First-principles data

According to r2SCAN+U+rVV10, MoCsH2Br8 (P-1) has an electron density of states mass of 0.93 m_e, an effective density of conduction states at 300 K of 2.2e+19 per cm³, a distance to the next conduction band of its spin of 0.22 eV, a distance to the conduction bottom of the other spin of 1.40 eV, a hole mass of 2.6 m_e and a hole density of states mass of 3.0 m_e.
At the r²SCAN level, PdGe (P63/mmc) shows a quadrupole coupling size (Ge) of 1.51 MHz and a highest NQR line (Ge) of 0.252 MHz.
According to r²SCAN, Ti4MnPd (P4/mmm) has a density of 6.25 g/cm³.
At the r²SCAN level, InRa2O3Cl (P4/nmm) shows an energy above hull of 0.0 meV/atom, a cohesive energy of 4.65 eV/atom, a density of 7.52 g/cm³ and a formation energy with spin-orbit coupling of -2.480 eV/atom.
According to r2SCAN+U, K2MgCrF6 (I4/mmm) has an other spins edge below the valence band top of 4.69 eV and an other spins edge above the conduction band bottom of 0.90 eV.
At the r2SCAN+rVV10 shifted to the HSE06 gap level, SiSe2 (I-42d) shows an onset of direct absorption at 1 per μm of 3.63 eV, a calculated onset above band gap of 0.35 eV, an onset of direct absorption at 10 per μm of 3.96 eV, a direct absorption at 589 nm of 0.00 per μm and an efficiency of an ideal solar cell 0.5 μm thick by direct absorption of 0.9 %.
According to r2SCAN+rVV10, AuAgCs2Cl6 (Fm-3m) has an electrons per atom (filled shells, Cl 3p) of 5.5 and a band centre from the Fermi level (filled shells, Cl 3p) of -2.78 eV.
At the r²SCAN level, PaO2Cl (Cmcm) shows a r2SCAN gap without the coupling of 2.94 eV.
According to HSE, V6F13 (P-1) has a calculated least direct gap of 0.37 eV.
At the r²SCAN level, InMgSr (C2/m) shows a formation energy of -0.39 eV per atom.
At the r²SCAN level, Pr5Ni19 (R-3m) shows a nearest neighbours (Ni–Ni) of 2.42 Å and a nearest neighbours (Pr–Ni) of 2.86 Å.
According to r2SCAN+U, UGaNaCl6 (P-31c) has a field gradient Vzz (Na) of 0.10 ×10²¹ V/m², a field gradient's asymmetry (Na) of 0.00, a quadrupole coupling size (Na) of 0.251 MHz, a highest NQR line (Na) of 0.126 MHz, a field gradient Vzz (Ga) of 0.13 ×10²¹ V/m² and a field gradient's asymmetry (Ga) of 0.00.